Simulation summary

DFT (LDA) predicts that the Pd(Rh) defect in LiRhGa2 in Fm-3m, cubic (1 of 8 replaced) has a density of electronic states g(E) within roughly 0.4 eV on either side of the Fermi level of 0.360 states/eV per atom. HSEsol predicts that the Sb(Sn) defect (site 2 of 3) in ordered Sn0.5Ge0.5 in P-1, triclinic (1 of 12 replaced) has a density of electronic states g(E) within roughly 0.4 eV on either side of the Fermi level of 0.165 states/eV per atom. HISS gives the Lu(Nb) defect (7-fold site) in Nb5Te4 in I4/m, tetragonal (1 of 15 replaced) (remark: doubtful: the cells may differ in a second way, such as a distortion that only some of them made, so their differences needn't come from the stated change) a density of electronic states g(E) within roughly 0.4 eV on either side of the Fermi level of 0.266 states/eV per atom. AM05 gives the v(Pd)⁰ defect (next to 2 Ca, 2 Nb and 8 Pd) in CaNbPd6 in P4/mmm, tetragonal (calculated in a cell of 32 atoms) (remark: doubtful) a density of electronic states g(E) within roughly 0.4 eV on either side of the Fermi level of 0.418 states/eV per atom.